{"formula": "beta-Ga2O3", "sg": "C2/m", "case": "(Al_Ga–V_Ga) defect complex, charge -1, spin 1, on the Ga site with 4 O at a mean 1.84 Å and the Ga site with 4 O at a mean 1.84 Å, about C2h symmetry, nucleus: Ga with 6 O at 1.92 to 2.11 Å, 3.46 Å from the atom with the most spin, mean of 2 alike", "xc": "DD-PBE0 on HSE06 geometries", "remark": "the isotropic part lacks core polarization", "⁶⁹Ga isotropic hyperfine coupling [MHz]": -1.04, "axial hyperfine coupling constant b of ⁶⁹Ga (with A∥ = a + 2b) [MHz]": 0.21}
{"formula": "GaN", "case": "point defect Mg_Ga, charge 0, spin 1/2, about C1 symmetry, nucleus: Ga with 4 N at 1.91 to 1.96 Å, 1.91 Å from the atom with the most spin, mean of 2 alike, the higher in isotropic coupling's size of 2 such", "xc": "r2SCAN on HSE06 geometries", "remark": "may not be the lowest state of this charge; the cell is far too small for this state; the isotropic part lacks core polarization; in a test radical the isotropic part was over 25% off the all-electron value", "⁶⁹Ga isotropic hyperfine coupling [MHz]": -27.8, "axial hyperfine coupling constant b of ⁶⁹Ga (with A∥ = a + 2b) [MHz]": 1.17}